As measured, KTa0.5Nb0.5O3 (alloy) has a refractive index of 2.275 (film, at 488 nm). Within PBEsol, of the electrons alone, at long wavelengths, the potassium tantalum niobium oxide K2TaNbO6 (space group No. 160) is found to have a refractive index of 2.358 and a birefringence of 0.042. Within r²SCAN, of the electrons alone, at long wavelengths, ZnAu(CN)3 (space group No. 39) is found to have a refractive index of 1.677 and a birefringence of 0.154. Within r²SCAN, of the electrons alone, at long wavelengths, Zr2MoO4(PO4)2 (space group No. 60) is found to have a refractive index of 1.763 and a birefringence of 0.053. Within r²SCAN, of the electrons alone, at long wavelengths, the rubidium sodium thallium fluoride Rb2NaTlF6 (space group No. 225) is found to have a refractive index of 1.481 and a birefringence of 0.000. the cesium oxide Cs2O2 (space group No. 71) was studied in r²SCAN, of the electrons alone, at long wavelengths, where its refractive index equals 1.723 and its birefringence equals 0.021. RhSbTe (space group No. 29) was studied in r²SCAN, of the electrons alone, at long wavelengths, where its refractive index equals 4.770 and its birefringence equals 0.016. As measured, YOF (orthorhombic) has a refractive index of 1.76 (at 589 nm). Within r²SCAN, of the electrons alone, at long wavelengths, rhombohedral YOF (space group R-3m) is found to have a refractive index of 1.799 and a birefringence of 0.064. Ba3Sn2O7 (space group I4/mmm) was studied in r²SCAN, of the electrons alone, at long wavelengths, where its refractive index equals 2.030 and its birefringence equals 0.011. Lu2O2Te (space group I4/mmm) was studied in r²SCAN, of the electrons alone, at long wavelengths, where its refractive index equals 2.580 and its birefringence equals 0.347. Within PBEsol, of the electrons alone, at long wavelengths, Li3Sc(BO3)2 (space group C2) is found to have a refractive index of 1.792 and a birefringence of 0.082. Within r²SCAN, of the electrons alone, at long wavelengths, CdCN2 (space group No. 166) is found to have a refractive index of 2.035 and a birefringence of 0.647. Within HSE06, of the electrons alone, at long wavelengths, behierite (TaBO4) is found to have a refractive index of 2.113 and a birefringence of 0.021. the thallium niobium oxide TlNbO4 (space group No. 13) was studied in r²SCAN, of the electrons alone, at long wavelengths, where its refractive index equals 2.420 and its birefringence equals 0.174. Within r²SCAN, of the electrons alone, at long wavelengths, Dion–Jacobson CsBa2Ta3O10 is found to have a refractive index of 2.013 and a birefringence of 0.103. NaRh2NbO6 (space group C2/m) was studied in r²SCAN, of the electrons alone, where its refractive index equals 2.332 and its birefringence equals 1.059. CdHfF6 (space group R-3) was studied in r²SCAN, of the electrons alone, at long wavelengths, where its refractive index equals 1.451 and its birefringence equals 0.009.